W$_{2}$TeO$_{9}$ (space group P4/mmm) | PET-OMat-S (machine-learned potential) | bulk modulus 189 GPa
L12 Zn$_{3}$Nb | DFT-PBE | bulk modulus 139 GPa
Mg6SSe5 (space group P3m1) | PET-MAD-S 1.6 (machine-learned potential) | bulk modulus 49 GPa
antifluorite magnesium stannide (space group Fm$\bar{3}$m) | optB88-vdW | bulk modulus 41 GPa [lab value: bulk modulus 41.66 GPa (298 K, adiabatic)]
cubic titanium carbide | PET-OMAD-S (machine-learned potential) | bulk modulus 277 GPa [lab value: bulk modulus 254 GPa]
Sn$_{3}$Si$_{3}$P$_{8}$ (space group P$\bar{6}$) | PET-OMat-S (machine-learned potential) | bulk modulus 49 GPa
HgSbO2 (space group R-3m) | DFT-PBEsol (remark: doubtful: it relaxed to a cell whose proportions differ from the given one's by over 8%) | bulk modulus 32 GPa
delta-titanium nitride | MEAM (force field) | bulk modulus 299 GPa [lab value: bulk modulus 270 GPa (polycrystal, 298 K)]
AgGaAsCl (space group I212121) | DFT-PBE | bulk modulus 23 GPa
ZnScGe (space group P$\bar{6}$2m) | PET-OMat-S (machine-learned potential) | bulk modulus 85 GPa
Ti$_{4}$SiPd (space group P$\bar{6}$m2) | PET-OMat-S (machine-learned potential) | bulk modulus 127 GPa
AlInPSb (space group Pmm2) | DFT-PBE | bulk modulus 55 GPa
hexagonal diamond tin | DFT-PBEsol | bulk modulus 43 GPa [lab value: Sn (β, I41/amd): bulk modulus 58.2 GPa (293 K)]
cubic FeVSb | DFT-PBEsol | bulk modulus 179 GPa
cubic gallium nitride | PBE+D3(BJ) | bulk modulus 178 GPa [lab value: GaN (hexagonal, P63mc): bulk modulus 188 GPa]
Ni$_{3}$Co$_{4}$Fe$_{7}$ (space group Pm) | EAM (force field) | bulk modulus 141 GPa